cleavage of the Si–N bond of the silicon nitride cluster model Si(NH₂)₂(OH)-NHSiH₃ by H₃PO₄ in aqueous solution, no further explicit waters, etchant at 1 mol/L, associative path by B3LYP-D4/C-PCM (remark: this method missed its lab check; probably overstates the barrier, as another protonated group would leave first; ωB97M-V's Si-N barriers are far below those from measured etch rates) -> ΔG(lower → upper point) at T = 25 °C using the barrier-determining pair from ωB97M-V 38.6 kJ mol⁻¹
aqueous GeH₂(SiH₃)-SiH₃ + HF reaction (Ge–Si cleavage, SiGe cluster model), without additional explicit water molecules, etchant 1 mol L⁻¹, direct path (no adduct) by B3LYP-D4/C-PCM (remark: this method missed its lab check; ωB97M-V's barriers for Ge and SiGe are far above those from measured etch rates) -> ΔG(lower → upper point) at T = 25 °C using the barrier-determining pair from ωB97M-V 185.3 kJ mol⁻¹
the aqueous cleavage of the In-As bond of In(OH)2(H2O)-AsH2 (a cluster model of InAs) by HF, 1 further explicit water, etchant at 1 mol/L, a path on which the metal first binds the new group by B3LYP-D4/C-PCM (remark: this method missed its lab check; the metal has fewer neighbors than in many solids, so may react far more easily than its film; the metal may hold too few waters; ωB97M-V's barriers on metals are below measured ones) -> ΔG(lower → upper point) at T = 25 °C using the barrier-determining pair from ωB97M-V 97.8 kJ mol⁻¹